First-principles data

rhombohedral LaRhNiZn (space group #160) was studied in r²SCAN, where its heat of formation equals -0.49 eV atom⁻¹. Within rev-vdW-DF2, tetragonal SrAl2Te4 (space group #97) is found to have a heat of formation of -0.90 eV atom⁻¹. Within r²SCAN, rhombohedral Lu2Sc3In2N7 (space group #160) is found to have a heat of formation of -1.49 eV atom⁻¹. tetragonal CaIrNiP2 (space group #119) was studied in PBEsol, where its heat of formation equals -0.85 eV atom⁻¹. monoclinic NaBaAgSnTe2S2 (space group #5) was studied in SCAN (remark: doubtful: it includes the strain energy of another functional's geometry), where its heat of formation equals -0.96 eV atom⁻¹. Within MACE-MPA-0+D3(BJ) (machine-learned potential), orthorhombic ordered Na0.25Li1.75O (space group #44) is found to have a heat of formation of -1.86 eV atom⁻¹. CaZrPt2Sn (space group I-4m2) was studied in r²SCAN, where its heat of formation equals -0.94 eV atom⁻¹. Within vdW-DF3-opt1, Ba2Cd3AgGe4 (space group C222) is found to have a heat of formation of -0.42 eV atom⁻¹. orthorhombic ordered Ba0.5Sr0.5Al2S2Se2 (space group #21) was studied in LDA, where its heat of formation equals -1.43 eV atom⁻¹. GaAs (space group P42/mnm) was studied in PBEsol, where its heat of formation equals -0.23 eV atom⁻¹. Experiment gives GaAs (F-43m) a formation enthalpy of -71 kJ/mol (298 K). Within HSE06, B11 TiAu (space group P4/nmm) (remark: doubtful: it includes the strain energy of another functional's geometry) is found to have a heat of formation of -0.44 eV atom⁻¹. Within TM, rhombohedral V3Mo3Ge2 (space group #155) is found to have a heat of formation of -0.43 eV atom⁻¹. Within rSCAN, monoclinic Mg2Hg4SeS5 (space group #8) (remark: doubtful: it includes the strain energy of another functional's geometry) is found to have a heat of formation of -0.67 eV atom⁻¹. Within LDA, ZnAl2SnSb4 (space group I-42m) (remark: doubtful: it includes the strain energy of another functional's geometry) is found to have a heat of formation of -0.08 eV atom⁻¹. monoclinic ordered AgFeSe0.5Te1.5 (space group #5) was studied in MACE-MPA-0 (machine-learned potential) (remark: not the ground state), where its heat of formation equals 0.02 eV atom⁻¹. rhombohedral Pd3TeSe5 (space group #146) was studied in r2SCAN+D3(BJ), where its heat of formation equals -0.32 eV atom⁻¹.